Computed values

formula & case & theory & remark & soft-mode fraction of the ionic dielectric constant along b & c-axis soft-mode contribution normalized to the c-axis ionic dielectric constant \\
\hline
BiScO₃ (perovskite) & space group R3c, zero stress, pseudocubic axes with a ≤ b ≤ c & LDA & the same calculation in r2SCAN+rVV10 missed its lab check; the cell is polar, so this may be a frozen ferroelectric's response & 0.25 & 0.25 \\